When Ba2Ag2AsBi (P-6m2, no. 187) is calculated with PET-MAD-S 1.6 (machine-learned potential), the elastic constant C44 is 24.31 GPa, the Poisson's ratio (Hill average) is 0.241, the longitudinal speed of sound in a polycrystal is 3.296 km/s, the transverse speed of sound in a polycrystal is 1.924 km/s and the elastic Debye temperature is 203.2 K. We ran PET-OMAD-S (machine-learned potential) on ordered InP0.5As0.25Sb0.25 (I-4, no. 82) and found that its elastic constant C44 is 35.72 GPa, its Poisson's ratio (Hill average) is 0.290, its Vickers hardness (empirical estimate) is 3.933 GPa, its longitudinal speed of sound in a polycrystal is 4.081 km/s, its transverse speed of sound in a polycrystal is 2.218 km/s and its elastic Debye temperature is 242.2 K. When Nb7Mo (I4/mmm) is calculated with PET-MAD-S 1.6 (machine-learned potential), the elastic constant C44 is 13.25 GPa and the Poisson's ratio (Hill average) is 0.417. We ran PET-OMat-S (machine-learned potential) on Mg3Rh4Al (P4/mmm) and found that its elastic constant C44 is 79.13 GPa, its Poisson's ratio (Hill average) is 0.271, its longitudinal speed of sound in a polycrystal is 5.489 km/s, its transverse speed of sound in a polycrystal is 3.077 km/s and its elastic Debye temperature is 415.8 K. When NiAg2Zn3 (P4/mmm) is calculated with SevenNet-0 (machine-learned potential), the elastic constant C44 is 17.04 GPa, the Poisson's ratio (Hill average) is 0.429, the longitudinal speed of sound in a polycrystal is 3.712 km/s, the transverse speed of sound in a polycrystal is 1.311 km/s and the elastic Debye temperature is 180.7 K. When the magnesium zirconium platinum germanide Mg2ZrPt4Ge (P4/mmm, no. 123) is calculated with SevenNet-0 (machine-learned potential) (remark: doubtful: the cell is unstable against strain in DFT), the elastic constant C44 is 37.41 GPa, the Poisson's ratio (Hill average) is 0.440, the longitudinal speed of sound in a polycrystal is 3.877 km/s, the transverse speed of sound in a polycrystal is 1.273 km/s and the elastic Debye temperature is 169.2 K. When LaZn2Al2 (P4/mmm) is calculated with MACE-MPA-0 (machine-learned potential), the elastic constant C44 is 58.56 GPa, the Poisson's ratio (Hill average) is 0.217, the longitudinal speed of sound in a polycrystal is 4.850 km/s, the transverse speed of sound in a polycrystal is 2.914 km/s and the elastic Debye temperature is 351.7 K. We ran PET-OMat-S (machine-learned potential) on the W-Fe-Ni compound WFe2Ni (P4/mmm, no. 123) and found that its elastic constant C44 is 176.6 GPa, its Poisson's ratio (Hill average) is 0.244, its longitudinal speed of sound in a polycrystal is 5.332 km/s, its transverse speed of sound in a polycrystal is 3.103 km/s and its elastic Debye temperature is 450.9 K. When BeHgGeTe4 (I-4, no. 82) is calculated with SevenNet-0 (machine-learned potential), the elastic constant C44 is 11.64 GPa, the Poisson's ratio (Hill average) is 0.339, the longitudinal speed of sound in a polycrystal is 2.566 km/s, the transverse speed of sound in a polycrystal is 1.266 km/s and the elastic Debye temperature is 134.6 K. When the cesium magnesium lead chloride Cs2MgPbCl6 (Fm-3m, no. 225) is calculated with DFT (PBEsol), the elastic constant C44 is 9.46 GPa, the Poisson's ratio (Hill average) is 0.303, the longitudinal speed of sound in a polycrystal is 3.497 km/s, the transverse speed of sound in a polycrystal is 1.859 km/s and the elastic Debye temperature is 199.2 K. When the Ag-Y compound Ag5Y (P4/mmm, no. 123) is calculated with MACE-MPA-0 (machine-learned potential), the elastic constant C44 is 32.66 GPa and the Poisson's ratio (Hill average) is 0.351. We ran MACE-MPA-0 (machine-learned potential) on the Ba-Ag-Sn compound BaAgSn (P63/mmc, no. 194) and found that its elastic constant C44 is 19.56 GPa, its Poisson's ratio (Hill average) is 0.249, its longitudinal speed of sound in a polycrystal is 2.692 km/s, its transverse speed of sound in a polycrystal is 1.556 km/s and its elastic Debye temperature is 159.7 K. We ran SevenNet-0 (machine-learned potential) on the Ti-Nb-Al compound TiNbAl6 (P4/mmm, no. 123) and found that its elastic constant C44 is 25.14 GPa, its Poisson's ratio (Hill average) is 0.387, its longitudinal speed of sound in a polycrystal is 6.137 km/s, its transverse speed of sound in a polycrystal is 2.638 km/s and its elastic Debye temperature is 352.4 K. When stannite Ag2CdGeSe4 (I-42m) is calculated with MACE-MPA-0 (machine-learned potential), the elastic constant C44 is 16.46 GPa, the highest zone-centre vibration of the computed cell is 225.9 cm⁻¹, the Poisson's ratio (Hill average) is 0.369, the longitudinal speed of sound in a polycrystal is 3.294 km/s, the transverse speed of sound in a polycrystal is 1.499 km/s and the elastic Debye temperature is 166.6 K. We ran MACE-MPA-0 (machine-learned potential) on AgIn3As2S2 (P-4m2, no. 115) and found that its elastic constant C44 is 26.80 GPa, its Poisson's ratio (Hill average) is 0.347, its longitudinal speed of sound in a polycrystal is 3.890 km/s, its transverse speed of sound in a polycrystal is 1.881 km/s and its elastic Debye temperature is 208.2 K. We ran DFT (PBEsol) on Zn3Hg3Se5Te (P3m1) and found that its elastic constant C44 is 16.76 GPa, its Poisson's ratio (Hill average) is 0.347, its longitudinal speed of sound in a polycrystal is 3.350 km/s, its transverse speed of sound in a polycrystal is 1.620 km/s and its elastic Debye temperature is 182.1 K.